Q: What does PET-OMat, harmonic, on a structure that the potential relaxed and DFT didn't give for NiV2O5 [C2/c, no. 15]?
A: The frequency of the softest zone-centre optic mode with a machine-learning interatomic potential (negative when imaginary) is 155 1/cm, the ML-potential frequency of the top Gamma-point phonon excluding the LO shift is 778 1/cm, the phonon ω_min over cell-doubling q (ML potential, < 0 if imaginary) is 90 1/cm, the MLIP minimum phonon frequency ω_min (negative if imaginary, otherwise 0) is 0 1/cm, the highest phonon wavenumber calculated with a machine-learning force field is 853 1/cm and the mean phonon frequency ⟨ω⟩ (MLIP) is 378 1/cm.

Q: What does PET-MAD, harmonic, on a structure that the potential relaxed and DFT didn't give for Ca3O2 [Cmcm, no. 63]?
A: The frequency of the softest zone-centre optic mode with a machine-learning interatomic potential (negative when imaginary) is 16 1/cm, the ML-potential frequency of the top Gamma-point phonon excluding the LO shift is 537 1/cm, the phonon ω_min over cell-doubling q (ML potential, < 0 if imaginary) is -58 1/cm, the MLIP minimum phonon frequency ω_min (negative if imaginary, otherwise 0) is -58 1/cm and the highest phonon wavenumber calculated with a machine-learning force field is 537 1/cm.

Task: estimate the PET-OMat, harmonic, on a structure that the potential relaxed and DFT didn't result for Cr2SnSe5 [Cmc2_1, no. 36].
Answer: frequency of the softest zone-centre optic mode with a machine-learning interatomic potential (negative when imaginary) 33 1/cm, ML-potential frequency of the top Gamma-point phonon excluding the LO shift 262 1/cm, phonon ω_min over cell-doubling q (ML potential, < 0 if imaginary) 23 1/cm, MLIP minimum phonon frequency ω_min (negative if imaginary, otherwise 0) 0 1/cm, highest phonon wavenumber calculated with a machine-learning force field 262 1/cm and mean phonon frequency ⟨ω⟩ (MLIP) 147 1/cm

Q: What does PET-OMat, harmonic, on a structure that the potential relaxed and DFT didn't give for BaCr2RuO6 [Cmcm]?
A: The frequency of the softest zone-centre optic mode with a machine-learning interatomic potential (negative when imaginary) is 45 1/cm, the ML-potential frequency of the top Gamma-point phonon excluding the LO shift is 585 1/cm, the phonon ω_min over cell-doubling q (ML potential, < 0 if imaginary) is 28 1/cm, the MLIP minimum phonon frequency ω_min (negative if imaginary, otherwise 0) is 0 1/cm, the highest phonon wavenumber calculated with a machine-learning force field is 606 1/cm and the mean phonon frequency ⟨ω⟩ (MLIP) is 343 1/cm.

Q: What does PET-MAD, harmonic, on a structure that the potential relaxed and DFT didn't give for AlSi [Pmma, no. 51]?
A: The frequency of the softest zone-centre optic mode with a machine-learning interatomic potential (negative when imaginary) is 32 1/cm, the ML-potential frequency of the top Gamma-point phonon excluding the LO shift is 500 1/cm, the phonon ω_min over cell-doubling q (ML potential, < 0 if imaginary) is 18 1/cm, the MLIP minimum phonon frequency ω_min (negative if imaginary, otherwise 0) is 0 1/cm, the highest phonon wavenumber calculated with a machine-learning force field is 500 1/cm and the mean phonon frequency ⟨ω⟩ (MLIP) is 271 1/cm.

Q: What does PET-OMat, harmonic, on a structure that the potential relaxed and DFT didn't give for CoMoF7 [Imma]?
A: The frequency of the softest zone-centre optic mode with a machine-learning interatomic potential (negative when imaginary) is 25 1/cm, the ML-potential frequency of the top Gamma-point phonon excluding the LO shift is 702 1/cm, the phonon ω_min over cell-doubling q (ML potential, < 0 if imaginary) is -21 1/cm, the MLIP minimum phonon frequency ω_min (negative if imaginary, otherwise 0) is -21 1/cm and the highest phonon wavenumber calculated with a machine-learning force field is 710 1/cm.

Q: What does PET-MAD, harmonic, on a structure that the potential relaxed and DFT didn't give for Cu2ZnO2 [P4_12_12, no. 92]?
A: The frequency of the softest zone-centre optic mode with a machine-learning interatomic potential (negative when imaginary) is 72 1/cm, the ML-potential frequency of the top Gamma-point phonon excluding the LO shift is 597 1/cm, the phonon ω_min over cell-doubling q (ML potential, < 0 if imaginary) is 48 1/cm, the MLIP minimum phonon frequency ω_min (negative if imaginary, otherwise 0) is 0 1/cm, the highest phonon wavenumber calculated with a machine-learning force field is 603 1/cm and the mean phonon frequency ⟨ω⟩ (MLIP) is 281 1/cm.

Task: estimate the PET-MAD, harmonic, on a structure that the potential relaxed and DFT didn't result for Ni3RuSb3 [P2_1, no. 4].
Answer: frequency of the softest zone-centre optic mode with a machine-learning interatomic potential (negative when imaginary) 46 1/cm, ML-potential frequency of the top Gamma-point phonon excluding the LO shift 270 1/cm, phonon ω_min over cell-doubling q (ML potential, < 0 if imaginary) 43 1/cm, MLIP minimum phonon frequency ω_min (negative if imaginary, otherwise 0) 0 1/cm, highest phonon wavenumber calculated with a machine-learning force field 270 1/cm and mean phonon frequency ⟨ω⟩ (MLIP) 147 1/cm

Q: What does PET-MAD, harmonic, on a structure that the potential relaxed and DFT didn't give for CaIn3Ge4 [P3m1, no. 156]?
A: The frequency of the softest zone-centre optic mode with a machine-learning interatomic potential (negative when imaginary) is 5 1/cm, the ML-potential frequency of the top Gamma-point phonon excluding the LO shift is 290 1/cm, the phonon ω_min over cell-doubling q (ML potential, < 0 if imaginary) is -29 1/cm, the MLIP minimum phonon frequency ω_min (negative if imaginary, otherwise 0) is -29 1/cm and the highest phonon wavenumber calculated with a machine-learning force field is 290 1/cm.

Q: What does PET-MAD, harmonic, on a structure that the potential relaxed and DFT didn't give for CuPtS2 [P-4m2, no. 115]?
A: The frequency of the softest zone-centre optic mode with a machine-learning interatomic potential (negative when imaginary) is 5 1/cm, the ML-potential frequency of the top Gamma-point phonon excluding the LO shift is 476 1/cm, the phonon ω_min over cell-doubling q (ML potential, < 0 if imaginary) is 3 1/cm, the MLIP minimum phonon frequency ω_min (negative if imaginary, otherwise 0) is 0 1/cm, the highest phonon wavenumber calculated with a machine-learning force field is 476 1/cm and the mean phonon frequency ⟨ω⟩ (MLIP) is 226 1/cm.

Task: estimate the PET-MAD, harmonic, on a structure that the potential relaxed and DFT didn't result for Ta4Si3 [I4/mcm].
Answer: frequency of the softest zone-centre optic mode with a machine-learning interatomic potential (negative when imaginary) 38 1/cm, ML-potential frequency of the top Gamma-point phonon excluding the LO shift 514 1/cm, phonon ω_min over cell-doubling q (ML potential, < 0 if imaginary) 19 1/cm, MLIP minimum phonon frequency ω_min (negative if imaginary, otherwise 0) 0 1/cm, highest phonon wavenumber calculated with a machine-learning force field 514 1/cm and mean phonon frequency ⟨ω⟩ (MLIP) 221 1/cm

Task: estimate the PET-MAD, harmonic, on a structure that the potential relaxed and DFT didn't result for Cd3TeO5 [P21].
Answer: frequency of the softest zone-centre optic mode with a machine-learning interatomic potential (negative when imaginary) 17 1/cm, ML-potential frequency of the top Gamma-point phonon excluding the LO shift 715 1/cm, phonon ω_min over cell-doubling q (ML potential, < 0 if imaginary) -44 1/cm, MLIP minimum phonon frequency ω_min (negative if imaginary, otherwise 0) -44 1/cm and highest phonon wavenumber calculated with a machine-learning force field 724 1/cm

Task: estimate the PET-MAD, harmonic, on a structure that the potential relaxed and DFT didn't result for Sr2YAlO5 [P2_1/c, no. 14].
Answer: frequency of the softest zone-centre optic mode with a machine-learning interatomic potential (negative when imaginary) 56 1/cm, ML-potential frequency of the top Gamma-point phonon excluding the LO shift 795 1/cm, phonon ω_min over cell-doubling q (ML potential, < 0 if imaginary) 40 1/cm, MLIP minimum phonon frequency ω_min (negative if imaginary, otherwise 0) 0 1/cm, highest phonon wavenumber calculated with a machine-learning force field 811 1/cm and mean phonon frequency ⟨ω⟩ (MLIP) 320 1/cm

Task: estimate the PET-MAD, harmonic, on a structure that the potential relaxed and DFT didn't result for La2In3N5 [Pmn2_1, no. 31].
Answer: frequency of the softest zone-centre optic mode with a machine-learning interatomic potential (negative when imaginary) 14 1/cm, ML-potential frequency of the top Gamma-point phonon excluding the LO shift 629 1/cm, phonon ω_min over cell-doubling q (ML potential, < 0 if imaginary) 7 1/cm, MLIP minimum phonon frequency ω_min (negative if imaginary, otherwise 0) 0 1/cm, highest phonon wavenumber calculated with a machine-learning force field 629 1/cm and mean phonon frequency ⟨ω⟩ (MLIP) 286 1/cm

Task: estimate the PET-OMat, harmonic, on a structure that the potential relaxed and DFT didn't result for ErYO2(SeO4) [I4_1/a, no. 88].
Answer: frequency of the softest zone-centre optic mode with a machine-learning interatomic potential (negative when imaginary) 44 1/cm, ML-potential frequency of the top Gamma-point phonon excluding the LO shift 852 1/cm, phonon ω_min over cell-doubling q (ML potential, < 0 if imaginary) 27 1/cm, MLIP minimum phonon frequency ω_min (negative if imaginary, otherwise 0) 0 1/cm, highest phonon wavenumber calculated with a machine-learning force field 852 1/cm and mean phonon frequency ⟨ω⟩ (MLIP) 352 1/cm

Q: What does PET-OMat, harmonic, on a structure that the potential relaxed and DFT didn't give for CaNiIn2O5 [C2/m, no. 12]?
A: The frequency of the softest zone-centre optic mode with a machine-learning interatomic potential (negative when imaginary) is 51 1/cm, the ML-potential frequency of the top Gamma-point phonon excluding the LO shift is 594 1/cm, the phonon ω_min over cell-doubling q (ML potential, < 0 if imaginary) is 32 1/cm, the MLIP minimum phonon frequency ω_min (negative if imaginary, otherwise 0) is 0 1/cm, the highest phonon wavenumber calculated with a machine-learning force field is 594 1/cm and the mean phonon frequency ⟨ω⟩ (MLIP) is 291 1/cm.

Task: estimate the PET-MAD, harmonic, on a structure that the potential relaxed and DFT didn't result for LaSbTe3 [Cmcm, no. 63].
Answer: frequency of the softest zone-centre optic mode with a machine-learning interatomic potential (negative when imaginary) 28 1/cm, ML-potential frequency of the top Gamma-point phonon excluding the LO shift 148 1/cm, phonon ω_min over cell-doubling q (ML potential, < 0 if imaginary) 26 1/cm, MLIP minimum phonon frequency ω_min (negative if imaginary, otherwise 0) 0 1/cm, highest phonon wavenumber calculated with a machine-learning force field 164 1/cm and mean phonon frequency ⟨ω⟩ (MLIP) 89 1/cm

Task: estimate the PET-OMat, harmonic, on a structure that the potential relaxed and DFT didn't result for Y2Ni2O5 [P2_1/m, no. 11].
Answer: frequency of the softest zone-centre optic mode with a machine-learning interatomic potential (negative when imaginary) 106 1/cm, ML-potential frequency of the top Gamma-point phonon excluding the LO shift 559 1/cm, phonon ω_min over cell-doubling q (ML potential, < 0 if imaginary) 64 1/cm, MLIP minimum phonon frequency ω_min (negative if imaginary, otherwise 0) 0 1/cm, highest phonon wavenumber calculated with a machine-learning force field 609 1/cm and mean phonon frequency ⟨ω⟩ (MLIP) 307 1/cm

Q: What does PET-MAD, harmonic, on a structure that the potential relaxed and DFT didn't give for W3Ni [Pbcm, no. 57]?
A: The frequency of the softest zone-centre optic mode with a machine-learning interatomic potential (negative when imaginary) is -23 1/cm, the ML-potential frequency of the top Gamma-point phonon excluding the LO shift is 278 1/cm, the phonon ω_min over cell-doubling q (ML potential, < 0 if imaginary) is -23 1/cm, the MLIP minimum phonon frequency ω_min (negative if imaginary, otherwise 0) is -23 1/cm and the highest phonon wavenumber calculated with a machine-learning force field is 279 1/cm.

Q: What does PET-MAD, harmonic, on a structure that the potential relaxed and DFT didn't give for La3AgO5 [P2_1/m, no. 11]?
A: The frequency of the softest zone-centre optic mode with a machine-learning interatomic potential (negative when imaginary) is 12 1/cm, the ML-potential frequency of the top Gamma-point phonon excluding the LO shift is 546 1/cm, the phonon ω_min over cell-doubling q (ML potential, < 0 if imaginary) is 6 1/cm, the MLIP minimum phonon frequency ω_min (negative if imaginary, otherwise 0) is 0 1/cm, the highest phonon wavenumber calculated with a machine-learning force field is 599 1/cm and the mean phonon frequency ⟨ω⟩ (MLIP) is 246 1/cm.

Q: What does PET-MAD, harmonic, on a structure that the potential relaxed and DFT didn't give for Ba2WPN5 [Pnma]?
A: The frequency of the softest zone-centre optic mode with a machine-learning interatomic potential (negative when imaginary) is 48 1/cm, the ML-potential frequency of the top Gamma-point phonon excluding the LO shift is 1101 1/cm, the phonon ω_min over cell-doubling q (ML potential, < 0 if imaginary) is 33 1/cm, the MLIP minimum phonon frequency ω_min (negative if imaginary, otherwise 0) is 0 1/cm, the highest phonon wavenumber calculated with a machine-learning force field is 1101 1/cm and the mean phonon frequency ⟨ω⟩ (MLIP) is 392 1/cm.

Task: estimate the PET-MAD, harmonic, on a structure that the potential relaxed and DFT didn't result for Sc2TiSnO6 [P-3, no. 147].
Answer: frequency of the softest zone-centre optic mode with a machine-learning interatomic potential (negative when imaginary) 67 1/cm, ML-potential frequency of the top Gamma-point phonon excluding the LO shift 720 1/cm, phonon ω_min over cell-doubling q (ML potential, < 0 if imaginary) 5 1/cm, MLIP minimum phonon frequency ω_min (negative if imaginary, otherwise 0) 0 1/cm, highest phonon wavenumber calculated with a machine-learning force field 722 1/cm and mean phonon frequency ⟨ω⟩ (MLIP) 351 1/cm

Q: What does PET-MAD, harmonic, on a structure that the potential relaxed and DFT didn't give for Mg2WSe4 [Cm]?
A: The frequency of the softest zone-centre optic mode with a machine-learning interatomic potential (negative when imaginary) is 6 1/cm, the ML-potential frequency of the top Gamma-point phonon excluding the LO shift is 316 1/cm, the phonon ω_min over cell-doubling q (ML potential, < 0 if imaginary) is 3 1/cm, the MLIP minimum phonon frequency ω_min (negative if imaginary, otherwise 0) is 0 1/cm, the highest phonon wavenumber calculated with a machine-learning force field is 329 1/cm and the mean phonon frequency ⟨ω⟩ (MLIP) is 171 1/cm.

Task: estimate the PET-MAD, harmonic, on a structure that the potential relaxed and DFT didn't result for ZnSnSiO5 [P-1, no. 2].
Answer: frequency of the softest zone-centre optic mode with a machine-learning interatomic potential (negative when imaginary) 91 1/cm, ML-potential frequency of the top Gamma-point phonon excluding the LO shift 1014 1/cm, phonon ω_min over cell-doubling q (ML potential, < 0 if imaginary) 61 1/cm, MLIP minimum phonon frequency ω_min (negative if imaginary, otherwise 0) 0 1/cm, highest phonon wavenumber calculated with a machine-learning force field 1070 1/cm and mean phonon frequency ⟨ω⟩ (MLIP) 428 1/cm

Q: What does PET-OMat, harmonic, on a structure that the potential relaxed and DFT didn't give for LaCo2As3 [Pbcm]?
A: The frequency of the softest zone-centre optic mode with a machine-learning interatomic potential (negative when imaginary) is 55 1/cm, the ML-potential frequency of the top Gamma-point phonon excluding the LO shift is 270 1/cm, the phonon ω_min over cell-doubling q (ML potential, < 0 if imaginary) is 30 1/cm, the MLIP minimum phonon frequency ω_min (negative if imaginary, otherwise 0) is 0 1/cm, the highest phonon wavenumber calculated with a machine-learning force field is 270 1/cm and the mean phonon frequency ⟨ω⟩ (MLIP) is 159 1/cm.

Q: What does PET-OMat, harmonic, on a structure that the potential relaxed and DFT didn't give for Mn2NF [Cmmm, no. 65]?
A: The frequency of the softest zone-centre optic mode with a machine-learning interatomic potential (negative when imaginary) is 11 1/cm, the ML-potential frequency of the top Gamma-point phonon excluding the LO shift is 580 1/cm, the phonon ω_min over cell-doubling q (ML potential, < 0 if imaginary) is 4 1/cm, the MLIP minimum phonon frequency ω_min (negative if imaginary, otherwise 0) is 0 1/cm, the highest phonon wavenumber calculated with a machine-learning force field is 580 1/cm and the mean phonon frequency ⟨ω⟩ (MLIP) is 273 1/cm.

Q: What does PET-OMat, harmonic, on a structure that the potential relaxed and DFT didn't give for TbTiTaN4 [Pnma, no. 62]?
A: The frequency of the softest zone-centre optic mode with a machine-learning interatomic potential (negative when imaginary) is -34 1/cm, the ML-potential frequency of the top Gamma-point phonon excluding the LO shift is 729 1/cm, the phonon ω_min over cell-doubling q (ML potential, < 0 if imaginary) is -40 1/cm, the MLIP minimum phonon frequency ω_min (negative if imaginary, otherwise 0) is -40 1/cm and the highest phonon wavenumber calculated with a machine-learning force field is 729 1/cm.

Task: estimate the PET-MAD, harmonic, on a structure that the potential relaxed and DFT didn't result for Zr2GeN4 [Pmma, no. 51].
Answer: frequency of the softest zone-centre optic mode with a machine-learning interatomic potential (negative when imaginary) 92 1/cm, ML-potential frequency of the top Gamma-point phonon excluding the LO shift 793 1/cm, phonon ω_min over cell-doubling q (ML potential, < 0 if imaginary) 34 1/cm, MLIP minimum phonon frequency ω_min (negative if imaginary, otherwise 0) 0 1/cm, highest phonon wavenumber calculated with a machine-learning force field 807 1/cm and mean phonon frequency ⟨ω⟩ (MLIP) 397 1/cm

Q: What does PET-MAD, harmonic, on a structure that the potential relaxed and DFT didn't give for AlSnN [P3m1, no. 156]?
A: The frequency of the softest zone-centre optic mode with a machine-learning interatomic potential (negative when imaginary) is 6 1/cm, the ML-potential frequency of the top Gamma-point phonon excluding the LO shift is 826 1/cm, the phonon ω_min over cell-doubling q (ML potential, < 0 if imaginary) is 3 1/cm, the MLIP minimum phonon frequency ω_min (negative if imaginary, otherwise 0) is 0 1/cm, the highest phonon wavenumber calculated with a machine-learning force field is 833 1/cm and the mean phonon frequency ⟨ω⟩ (MLIP) is 366 1/cm.

Task: estimate the PET-OMat, harmonic, on a structure that the potential relaxed and DFT didn't result for Sr3YFeN4 [P2_1/m, no. 11].
Answer: frequency of the softest zone-centre optic mode with a machine-learning interatomic potential (negative when imaginary) -95 1/cm, ML-potential frequency of the top Gamma-point phonon excluding the LO shift 710 1/cm, phonon ω_min over cell-doubling q (ML potential, < 0 if imaginary) -95 1/cm, MLIP minimum phonon frequency ω_min (negative if imaginary, otherwise 0) -95 1/cm and highest phonon wavenumber calculated with a machine-learning force field 710 1/cm

Q: What does PET-MAD, harmonic, on a structure that the potential relaxed and DFT didn't give for Ag3PdGaO4 [P-1, no. 2]?
A: The frequency of the softest zone-centre optic mode with a machine-learning interatomic potential (negative when imaginary) is 29 1/cm, the ML-potential frequency of the top Gamma-point phonon excluding the LO shift is 643 1/cm, the phonon ω_min over cell-doubling q (ML potential, < 0 if imaginary) is 23 1/cm, the MLIP minimum phonon frequency ω_min (negative if imaginary, otherwise 0) is 0 1/cm, the highest phonon wavenumber calculated with a machine-learning force field is 655 1/cm and the mean phonon frequency ⟨ω⟩ (MLIP) is 288 1/cm.

Q: What does PET-MAD, harmonic, on a structure that the potential relaxed and DFT didn't give for Cu4MoO5 [Cm, no. 8]?
A: The frequency of the softest zone-centre optic mode with a machine-learning interatomic potential (negative when imaginary) is 67 1/cm, the ML-potential frequency of the top Gamma-point phonon excluding the LO shift is 835 1/cm, the phonon ω_min over cell-doubling q (ML potential, < 0 if imaginary) is 23 1/cm, the MLIP minimum phonon frequency ω_min (negative if imaginary, otherwise 0) is 0 1/cm, the highest phonon wavenumber calculated with a machine-learning force field is 988 1/cm and the mean phonon frequency ⟨ω⟩ (MLIP) is 326 1/cm.